Computed values

Compound & Space group & System & Method & Result \\
\hline
hexagonal AuPb & P6_3/mmc & - & HISS+SOC & Debye temperature from elastic constants 131.2 K \\
monoclinic PbHfSiO5 & C2/c & -1.5% biaxial strain in the (100) plane & MACE-MPA-0 (machine-learned potential) & total energy per atom referenced to zero strain 6.104 meV per atom; average of the two in-plane principal stresses (tension taken as positive) -4.783 GPa \\
CO2 & Pbcn & -2.25% biaxial strain in the (100) plane, other dimensions held & HSE06+D3 & average nearest-neighbor distance 1.162 Å; distance from carbon to the closest atom in its first coordination shell 1.162 Å; first-shell C bond distance (max.) 1.162 Å \\
monoclinic Ga4AlSb5 & Cm & +1.6% biaxial strain in the (11-20) plane & DFT-PBEsol & volume 29.4 Å^3/atom \\